r²SCAN run on ScRh2 [#227] finished: R at λ = 450 nm = 72 %, R at λ = 550 nm = 73 %, R at λ = 633 nm = 72 %, R at λ = 650 nm = 72 %
HSE06 run on TlMn2S4 [#10] finished: theoretical band-gap energy = 0.0 eV